Simulation summary

Formula	System	Theory	Remark	Result
InGaZnO4 (amorphous, quench rate = 270 K/ps)	In atom (bonded to 5 O; 3.70 Å from the defect) at an O vacancy (charge 0; the missing O was bonded to 2 In and 2 Zn; nearest metals Zn at 1.5 Å, Zn at 1.9 Å, In at 1.9 Å, In at 2.4 Å and Ga at 3.5 Å)	r2SCAN meta-GGA	such values missed their lab check, which had only other elements; a learned potential made the glass	C_Q(¹¹⁵In) -256 MHz; asymmetry parameter η of the electric field gradient tensor 0.85
the reaction CH3C(CH3)N* + O* → CH3C(CH2)N* + OH* on Mo(111)	-	optB88-vdW//rev-vdW-DF2	the same calculation in rev-vdW-DF2 missed its lab check	activation energy relative to the separately adsorbed reactants 0.78 eV